Formula	Case	Functional	Remark	¹⁷O quadrupolar coupling constant C_Q [MHz]
amorphous In-Ga-Zn-O (In:Ga:Zn = 5:1:3)	O atom (bonded to 2 In and 2 Zn at 2.02 to 2.13 Å), no defects, quench #3	r2SCAN with semicore states	such values missed their lab check; a learned potential made the glass	-2.53
amorphous In-Ga-Zn-O (In:Ga:Zn = 1:1:4)	O atom (bonded to 2 Ga and 2 Zn; 3.79 Å from the defect) at interstitial H (charge +1; as a hydroxyl; nearest metals Zn at 2.3 Å, Ga at 2.4 Å, Ga at 2.7 Å, Zn at 2.8 Å and Zn at 3.2 Å)	LAK on r2SCAN geometries	such values missed their lab check; a learned potential made the glass; includes a lasting rearrangement of the glass	3.40
amorphous indium zinc oxide with an atomic In:Zn ratio of 5:1	O atom (bonded to 4 In; 3.57 Å from the defect) at interstitial H (charge -1; as H on metal; nearest metals In at 1.9 Å, In at 2.0 Å, In at 2.2 Å, In at 3.2 Å and Zn at 3.3 Å)	HSE06 on r2SCAN geometries	such values missed their lab check; a learned potential made the glass; usually not the lowest form at this charge	2.75
amorphous In-Zn oxide (In:Zn = 1:3)	O atom (bonded to 1 In and 3 Zn; 2.97 Å from the defect) at an O vacancy (charge +2; the missing O was bonded to 2 In and 2 Zn; nearest metals Zn at 1.8 Å, Zn at 2.4 Å, In at 2.6 Å, Zn at 2.6 Å and In at 2.7 Å)	LAK on r2SCAN geometries	such values missed their lab check; a learned potential made the glass	-2.20